DFT results

Task: estimate the TASK on r2SCAN geometries result for Se-substituted 4H-SiC (P63mc, dopant concentration 7.6×10²⁰ cm⁻³, 1.56% of C positions) (dopants neutral and periodically repeated, site with 4 Si nearest neighbours (hexagonal), cell held at the undoped r2SCAN lattice, Wyckoff site symmetry m, SOC off) (remark: not checked against measurements; another form is close in energy, and other methods may prefer it).
Answer: ΔEV on doping (host-core aligned) -0.002 eV, spectral weight retained by the valence band edge 95 %, percentage contribution of selenium to the valence band maximum (VBM) 3.0 %, CBM energy of the doped crystal relative to the pristine CBM, after alignment at the host cores -0.022 eV, spectral weight PKm(k) of the conduction band edge state 79 % and Se contribution to the conduction band minimum 1.5 %

Task: estimate the r2SCAN result for wz-CdSe (P6_3mc) with 1.39% Al substitution on the Cd sublattice, 2.4×10²⁰ cm⁻³ (regular array of uncharged dopant atoms, r2SCAN+rVV10-optimized cell of the undoped host, spin-orbit effects omitted) (remark: not checked against measurements).
Answer: ΔEV on doping (host-core aligned) -0.027 eV, spectral weight retained by the valence band edge 97 %, percentage contribution of aluminum to the valence band maximum (VBM) 0.0 %, CBM energy of the doped crystal relative to the pristine CBM, after alignment at the host cores -0.034 eV, spectral weight PKm(k) of the conduction band edge state 99 % and Al contribution to the conduction band minimum 0.7 %

Q: What does TASK on r2SCAN geometries give for InGaZnO4 (R3m) with Zr on 4% of the Zn sites (4.9×10²⁰ cm⁻³) (crystal with Ga and Zn in separate layers, periodic array of neutral dopants, at the undoped r2SCAN lattice, no spin-orbit coupling) (remark: not checked against measurements)?
A: The ΔEV on doping (host-core aligned) is -0.038 eV, the spectral weight retained by the valence band edge is 84 %, the percentage contribution of zirconium to the valence band maximum (VBM) is 0.1 %, the CBM energy of the doped crystal relative to the pristine CBM, after alignment at the host cores is -0.061 eV, the spectral weight PKm(k) of the conduction band edge state is 99 % and the Zr contribution to the conduction band minimum is 0.2 %.

Q: What does HSE06 on r2SCAN geometries give for BAs (F-43m) with 3.12% of the B atoms replaced by C (1.1×10²¹ cm⁻³) (neutral dopants arranged periodically, fixed undoped r2SCAN cell, without spin-orbit interaction) (remark: not checked against measurements)?
A: The ΔEV on doping (host-core aligned) is -0.063 eV, the spectral weight retained by the valence band edge is 99 %, the percentage contribution of carbon to the valence band maximum (VBM) is 1.5 %, the CBM energy of the doped crystal relative to the pristine CBM, after alignment at the host cores is -0.132 eV, the spectral weight PKm(k) of the conduction band edge state is 92 % and the C contribution to the conduction band minimum is 6.0 %.

Q: What does r2SCAN give for 3C-SiC (F-43m) with Mg on 3.12% of the C sites (1.5×10²¹ cm⁻³) (periodic array of neutral dopants, at the undoped r2SCAN lattice, site symmetry 3m, no spin-orbit coupling) (remark: not checked against measurements; another form is close in energy, and other methods may prefer it)?
A: The ΔEV on doping (host-core aligned) is -0.180 eV, the spectral weight retained by the valence band edge is 78 % and the percentage contribution of magnesium to the valence band maximum (VBM) is 0.3 %.

Task: estimate the r2SCAN on r2SCAN+rVV10 geometries result for Si-substituted γ-InSe (R3m, 3.12% Si on the In site, 5.3×10²⁰ cm⁻³) (no SOC, bulk layered, periodic neutral dopants at the undoped r2SCAN+rVV10 lattice constants, 3m site beside 3 Se and 1 In, upper half of the layer in z) (remark: not checked against measurements; another form is close in energy, and other methods may prefer it).
Answer: ΔEV on doping (host-core aligned) -0.047 eV, spectral weight retained by the valence band edge 97 %, percentage contribution of silicon to the valence band maximum (VBM) 0.4 %, CBM energy of the doped crystal relative to the pristine CBM, after alignment at the host cores -0.094 eV, spectral weight PKm(k) of the conduction band edge state 96 % and Si contribution to the conduction band minimum 2.0 %

Q: What does r2SCAN give for hexagonal ZnO (P63mc) in which S substitutes for 1.39% of the O (dopant concentration 5.9×10²⁰ cm⁻³) (neutral dopants arranged periodically, fixed undoped r2SCAN cell, without spin-orbit interaction) (remark: not checked against measurements)?
A: The ΔEV on doping (host-core aligned) is 0.027 eV, the spectral weight retained by the valence band edge is 96 %, the percentage contribution of sulfur to the valence band maximum (VBM) is 3.3 %, the CBM energy of the doped crystal relative to the pristine CBM, after alignment at the host cores is 0.049 eV, the spectral weight PKm(k) of the conduction band edge state is 99 % and the S contribution to the conduction band minimum is 0.7 %.

Q: What does TASK on r2SCAN+rVV10 geometries give for 2H-MoSe2 (P63/mmc) with Re on 4.17% of the Mo sites (6.7×10²⁰ cm⁻³) (bulk layered crystal, periodic array of neutral dopants, at the undoped r2SCAN+rVV10 lattice, no spin-orbit coupling) (remark: not checked against measurements)?
A: The ΔEV on doping (host-core aligned) is -0.035 eV, the spectral weight retained by the valence band edge is 99 %, the percentage contribution of rhenium to the valence band maximum (VBM) is 2.3 %, the CBM energy of the doped crystal relative to the pristine CBM, after alignment at the host cores is -0.044 eV, the spectral weight PKm(k) of the conduction band edge state is 90 % and the Re contribution to the conduction band minimum is 9.1 %.

Task: estimate the HSE06 on r2SCAN geometries result for AlN (P63mc) with B on 2.78% of the Al sites (1.3×10²¹ cm⁻³) (periodic array of neutral dopants, at the undoped r2SCAN lattice, no spin-orbit coupling) (remark: not checked against measurements).
Answer: ΔEV on doping (host-core aligned) 0.068 eV, spectral weight retained by the valence band edge 98 %, percentage contribution of boron to the valence band maximum (VBM) 0.3 %, CBM energy of the doped crystal relative to the pristine CBM, after alignment at the host cores -0.057 eV, spectral weight PKm(k) of the conduction band edge state 94 % and B contribution to the conduction band minimum 2.2 %

Task: estimate the HSE06 on r2SCAN geometries result for ZnTe (F-43m) with 6.25% of the Te atoms replaced by N (1.1×10²¹ cm⁻³) (regular array of uncharged dopant atoms, r2SCAN+rVV10-optimized cell of the undoped host, spin-orbit effects omitted) (remark: not checked against measurements).
Answer: ΔEV on doping (host-core aligned) 0.003 eV, spectral weight retained by the valence band edge 89 %, percentage contribution of nitrogen to the valence band maximum (VBM) 2.3 %, CBM energy of the doped crystal relative to the pristine CBM, after alignment at the host cores -0.557 eV, spectral weight PKm(k) of the conduction band edge state 77 % and N contribution to the conduction band minimum 5.8 %

Q: What does LAK on r2SCAN geometries give for β-Ga2O3 (C2/m) with Mn on 4.17% of the Ga sites (1.6×10²¹ cm⁻³) (periodic array of neutral dopants, site beside 6 O, at the undoped r2SCAN lattice, site symmetry m, no spin-orbit coupling) (remark: not checked against measurements; another form is close in energy, and other methods may prefer it)?
A: The ΔEV on doping (host-core aligned) is 0.003 eV, the spectral weight retained by the valence band edge is 97 %, the percentage contribution of manganese to the valence band maximum (VBM) is 4.8 %, the valence band edge spin splitting (minority minus majority) is 0.022 eV, the CBM energy of the doped crystal relative to the pristine CBM, after alignment at the host cores is 0.105 eV and the spectral weight PKm(k) of the conduction band edge state is 98 %.

Q: What does r2SCAN give for InAlP2 (P-4m2) with Zn on 6.25% of the In sites (6.8×10²⁰ cm⁻³) (ordered alloy, periodic array of neutral dopants, at the undoped r2SCAN lattice, no spin-orbit coupling) (remark: not checked against measurements)?
A: The ΔEV on doping (host-core aligned) is 0.071 eV, the spectral weight retained by the valence band edge is 98 %, the percentage contribution of zinc to the valence band maximum (VBM) is 2.2 %, the CBM energy of the doped crystal relative to the pristine CBM, after alignment at the host cores is 0.064 eV, the spectral weight PKm(k) of the conduction band edge state is 100 % and the Zn contribution to the conduction band minimum is 1.2 %.

Q: What does LAK on r2SCAN geometries give for Ge-substituted AlP (F-43m, 1.56% Ge occupancy on the Al site, 3.8×10²⁰ cm⁻³) (neutral dopants arranged periodically, fixed undoped r2SCAN cell, without spin-orbit interaction) (remark: not checked against measurements; dopant states pin the Fermi level, so the carrier count is an estimate)?
A: The ΔEV on doping (host-core aligned) is -0.012 eV, the spectral weight retained by the valence band edge is 99 %, the percentage contribution of germanium to the valence band maximum (VBM) is 0.2 %, the valence band edge spin splitting (minority minus majority) is 0.003 eV, the CBM energy of the doped crystal relative to the pristine CBM, after alignment at the host cores is -0.018 eV and the spectral weight PKm(k) of the conduction band edge state is 99 %.

Q: What does r2SCAN give for wz-CdSe (P6_3mc) with Br substituting on 6.25% of the Se sites, 1.1×10²¹ cm⁻³ (regular array of uncharged dopant atoms, r2SCAN+rVV10-optimized cell of the undoped host, spin-orbit effects omitted) (remark: not checked against measurements)?
A: The ΔEV on doping (host-core aligned) is -0.052 eV, the spectral weight retained by the valence band edge is 87 %, the percentage contribution of bromine to the valence band maximum (VBM) is 0.4 %, the CBM energy of the doped crystal relative to the pristine CBM, after alignment at the host cores is -0.116 eV, the spectral weight PKm(k) of the conduction band edge state is 99 % and the Br contribution to the conduction band minimum is 1.8 %.

Task: estimate the LAK on r2SCAN geometries result for F-substituted cubic SrTiO₃ (Pm-3m) ([F] = 1.0×10²¹ cm⁻³, 2.08% of O sites) (neutral dopants arranged periodically, fixed undoped r2SCAN cell, without spin-orbit interaction) (remark: not checked against measurements; forms that distort the whole host were lower).
Answer: ΔEV on doping (host-core aligned) -0.059 eV, spectral weight retained by the valence band edge 98 %, percentage contribution of fluorine to the valence band maximum (VBM) 0.1 %, CBM energy of the doped crystal relative to the pristine CBM, after alignment at the host cores 0.076 eV, spectral weight PKm(k) of the conduction band edge state 99 % and F contribution to the conduction band minimum 0.0 %

Q: What does LAK on r2SCAN geometries give for niobium-doped α-Ga₂O₃ (R-3c), 6.25% Ga-site substitution, 2.6×10²¹ cm⁻³ (neutral dopants arranged periodically, fixed undoped r2SCAN cell, without spin-orbit interaction) (remark: not checked against measurements)?
A: The ΔEV on doping (host-core aligned) is -0.077 eV, the spectral weight retained by the valence band edge is 94 %, the percentage contribution of niobium to the valence band maximum (VBM) is 0.3 %, the valence band edge spin splitting (minority minus majority) is 0.014 eV, the CBM energy of the doped crystal relative to the pristine CBM, after alignment at the host cores is 0.225 eV and the spectral weight PKm(k) of the conduction band edge state is 93 %.

Task: estimate the r2SCAN result for Pmc21 MgZnO₂ doped with 2.6×10^21 cm^-3 Si on Zn sites (12.5% substitution) (ordered alloy, neutral dopants (periodic supercell), pristine r2SCAN lattice, site symmetry Cs, spin-orbit coupling excluded) (remark: not checked against measurements; the host is distorted throughout the cell).
Answer: ΔEV on doping (host-core aligned) -0.129 eV, spectral weight retained by the valence band edge 56 % and percentage contribution of silicon to the valence band maximum (VBM) 0.1 %

Q: What does LAK on r2SCAN geometries give for Si (Fd-3m) with O on 3.12% of the Si sites (1.5×10²¹ cm⁻³) (periodic array of neutral dopants, at the undoped r2SCAN lattice, site symmetry mm2, no spin-orbit coupling) (remark: not checked against measurements; the host is distorted throughout the cell)?
A: The ΔEV on doping (host-core aligned) is -0.122 eV, the spectral weight retained by the valence band edge is 72 %, the percentage contribution of oxygen to the valence band maximum (VBM) is 2.0 %, the CBM energy of the doped crystal relative to the pristine CBM, after alignment at the host cores is 0.019 eV, the spectral weight PKm(k) of the conduction band edge state is 88 % and the O contribution to the conduction band minimum is 1.7 %.

Q: What does r2SCAN give for In₂O₃ (space group Ia-3) with 6.25% of the In atoms replaced by Bi (1.9×10²¹ cm⁻³) (neutral dopant in a periodic supercell, site coordinated by 6 O, undoped r2SCAN lattice parameters, site symmetry -3, without SOC) (remark: not checked against measurements; another form is close in energy, and other methods may prefer it)?
A: The ΔEV on doping (host-core aligned) is -0.054 eV, the spectral weight retained by the valence band edge is 94 % and the percentage contribution of bismuth to the valence band maximum (VBM) is 0.4 %.

Task: estimate the r2SCAN result for Si₃Ge (P-4m2) doped with nitrogen to 1.9×10²⁰ cm⁻³ (1.56% of the germanium sites) (ordered alloy, neutral dopants (periodic supercell), pristine r2SCAN lattice, site symmetry Cs, spin-orbit coupling excluded) (remark: not checked against measurements; another form is close in energy, and other methods may prefer it).
Answer: ΔEV on doping (host-core aligned) -0.008 eV, spectral weight retained by the valence band edge 94 %, percentage contribution of nitrogen to the valence band maximum (VBM) 0.5 %, valence band edge spin splitting (minority minus majority) -0.010 eV, CBM energy of the doped crystal relative to the pristine CBM, after alignment at the host cores -0.011 eV and spectral weight PKm(k) of the conduction band edge state 77 %

Task: estimate the LAK on r2SCAN geometries result for Hg-substituted InAs (F-43m, 3.12% Hg occupancy on the In site, 5.6×10²⁰ cm⁻³) (regular array of uncharged dopant atoms, r2SCAN+rVV10-optimized cell of the undoped host, spin-orbit effects omitted) (remark: not checked against measurements).
Answer: ΔEV on doping (host-core aligned) 0.116 eV, spectral weight retained by the valence band edge 93 %, percentage contribution of mercury to the valence band maximum (VBM) 3.9 %, CBM energy of the doped crystal relative to the pristine CBM, after alignment at the host cores 0.029 eV, spectral weight PKm(k) of the conduction band edge state 100 % and Hg contribution to the conduction band minimum 1.4 %

Q: What does r2SCAN give for V-substituted SiGe (F-43m, 1.56% V occupancy on the Ge site, 3.7×10²⁰ cm⁻³) (ordered alloy phase, periodic dopants in the neutral charge state, undoped r2SCAN lattice vectors, spin-orbit effects omitted) (remark: not checked against measurements)?
A: The ΔEV on doping (host-core aligned) is -0.030 eV, the spectral weight retained by the valence band edge is 93 %, the percentage contribution of vanadium to the valence band maximum (VBM) is 6.4 %, the valence band edge spin splitting (minority minus majority) is 0.062 eV, the CBM energy of the doped crystal relative to the pristine CBM, after alignment at the host cores is 0.031 eV and the spectral weight PKm(k) of the conduction band edge state is 90 %.

Q: What does TASK on r2SCAN geometries give for AlSb (F-43m) with 6.25% of the Al atoms replaced by C (1.1×10²¹ cm⁻³) (regular array of uncharged dopant atoms, r2SCAN+rVV10-optimized cell of the undoped host, spin-orbit effects omitted) (remark: not checked against measurements)?
A: The ΔEV on doping (host-core aligned) is 0.037 eV, the spectral weight retained by the valence band edge is 95 %, the percentage contribution of carbon to the valence band maximum (VBM) is 1.2 %, the valence band edge spin splitting (minority minus majority) is 0.032 eV, the CBM energy of the doped crystal relative to the pristine CBM, after alignment at the host cores is -0.045 eV and the spectral weight PKm(k) of the conduction band edge state is 74 %.

Task: estimate the HSE06 on r2SCAN+rVV10 geometries result for P-substituted γ-InSe (R3m, 3.12% P on the Se site, 5.3×10²⁰ cm⁻³) (bulk layered host, neutral dopants in periodic supercell geometry at the site neighboring 3 In (bottom half of the layer in z), lattice held at undoped r2SCAN+rVV10 values, site sym. 3m, w/o SOC) (remark: not checked against measurements; another form is close in energy, and other methods may prefer it).
Answer: ΔEV on doping (host-core aligned) 0.192 eV, spectral weight retained by the valence band edge 89 %, percentage contribution of phosphorus to the valence band maximum (VBM) 9.1 %, CBM energy of the doped crystal relative to the pristine CBM, after alignment at the host cores 0.056 eV, spectral weight PKm(k) of the conduction band edge state 99 % and P contribution to the conduction band minimum 1.2 %

Task: estimate the HSE06 on r2SCAN geometries result for GaAlAs₂ (P-4m2) doped with beryllium to 6.8×10²⁰ cm⁻³ (6.25% of the gallium sites) (ordered alloy phase, periodic dopants in the neutral charge state, undoped r2SCAN lattice vectors, spin-orbit effects omitted) (remark: not checked against measurements).
Answer: ΔEV on doping (host-core aligned) 0.085 eV, spectral weight retained by the valence band edge 99 %, percentage contribution of beryllium to the valence band maximum (VBM) 0.7 %, CBM energy of the doped crystal relative to the pristine CBM, after alignment at the host cores 0.081 eV, spectral weight PKm(k) of the conduction band edge state 95 % and Be contribution to the conduction band minimum 0.6 %

Task: estimate the r2SCAN result for Pb-substituted InP (F-43m, 3.12% Pb occupancy on the In site, 6.1×10²⁰ cm⁻³) (regular array of uncharged dopant atoms, r2SCAN+rVV10-optimized cell of the undoped host, spin-orbit effects omitted) (remark: not checked against measurements; its carriers are neither clearly free nor bound).
Answer: ΔEV on doping (host-core aligned) -0.007 eV, spectral weight retained by the valence band edge 99 %, percentage contribution of lead to the valence band maximum (VBM) 0.7 % and valence band edge spin splitting (minority minus majority) 0.020 eV

Task: estimate the r2SCAN result for AlSb (F-43m) with 6.25% of the Sb atoms replaced by C (1.1×10²¹ cm⁻³) (regular array of uncharged dopant atoms, r2SCAN+rVV10-optimized cell of the undoped host, spin-orbit effects omitted) (remark: not checked against measurements).
Answer: ΔEV on doping (host-core aligned) 0.097 eV, spectral weight retained by the valence band edge 91 %, percentage contribution of carbon to the valence band maximum (VBM) 1.8 %, CBM energy of the doped crystal relative to the pristine CBM, after alignment at the host cores -0.021 eV, spectral weight PKm(k) of the conduction band edge state 83 % and C contribution to the conduction band minimum 4.3 %

Task: estimate the r2SCAN result for InAs (F-43m) with 6.25% of the As atoms replaced by N (1.1×10²¹ cm⁻³) (regular array of uncharged dopant atoms, r2SCAN+rVV10-optimized cell of the undoped host, spin-orbit effects omitted) (remark: not checked against measurements; the doped cell's gap is inverted; the doped cell is a semimetal).
Answer: ΔEV on doping (host-core aligned) -0.061 eV, spectral weight retained by the valence band edge 91 %, percentage contribution of nitrogen to the valence band maximum (VBM) 2.8 %, CBM energy of the doped crystal relative to the pristine CBM, after alignment at the host cores -0.504 eV, spectral weight PKm(k) of the conduction band edge state 84 % and N contribution to the conduction band minimum 4.0 %

Q: What does r2SCAN give for InP (F-43m) with 6.25% of the In atoms replaced by Sc (1.2×10²¹ cm⁻³) (regular array of uncharged dopant atoms, r2SCAN+rVV10-optimized cell of the undoped host, spin-orbit effects omitted) (remark: not checked against measurements)?
A: The ΔEV on doping (host-core aligned) is -0.139 eV, the spectral weight retained by the valence band edge is 90 %, the percentage contribution of scandium to the valence band maximum (VBM) is 5.1 %, the CBM energy of the doped crystal relative to the pristine CBM, after alignment at the host cores is 0.152 eV, the spectral weight PKm(k) of the conduction band edge state is 94 % and the Sc contribution to the conduction band minimum is 0.6 %.

Task: estimate the TASK on r2SCAN geometries result for Zn-substituted AlP (F-43m, 3.12% Zn occupancy on the Al site, 7.6×10²⁰ cm⁻³) (neutral dopants arranged periodically, fixed undoped r2SCAN cell, without spin-orbit interaction) (remark: not checked against measurements).
Answer: ΔEV on doping (host-core aligned) 0.137 eV, spectral weight retained by the valence band edge 89 %, percentage contribution of zinc to the valence band maximum (VBM) 4.3 %, CBM energy of the doped crystal relative to the pristine CBM, after alignment at the host cores 0.075 eV, spectral weight PKm(k) of the conduction band edge state 99 % and Zn contribution to the conduction band minimum 1.2 %

Task: estimate the TASK on r2SCAN geometries result for cubic SrTiO3 (Pm-3m) with Ta on 3.7% of the Ti sites (6.2×10²⁰ cm⁻³) (periodic array of neutral dopants, at the undoped r2SCAN lattice, no spin-orbit coupling) (remark: not checked against measurements; forms that distort the whole host were lower).
Answer: ΔEV on doping (host-core aligned) -0.049 eV, spectral weight retained by the valence band edge 100 %, percentage contribution of tantalum to the valence band maximum (VBM) 0.0 %, CBM energy of the doped crystal relative to the pristine CBM, after alignment at the host cores 0.037 eV, spectral weight PKm(k) of the conduction band edge state 99 % and Ta contribution to the conduction band minimum 2.0 %

Task: estimate the TASK on r2SCAN geometries result for hexagonal ZnO (P63mc) in which B substitutes for 1.39% of the Zn (dopant concentration 5.9×10²⁰ cm⁻³) (neutral dopants arranged periodically, fixed undoped r2SCAN cell, without spin-orbit interaction) (remark: not checked against measurements).
Answer: ΔEV on doping (host-core aligned) -0.031 eV, spectral weight retained by the valence band edge 93 %, percentage contribution of boron to the valence band maximum (VBM) 0.0 %, CBM energy of the doped crystal relative to the pristine CBM, after alignment at the host cores -0.069 eV, spectral weight PKm(k) of the conduction band edge state 98 % and B contribution to the conduction band minimum 0.4 %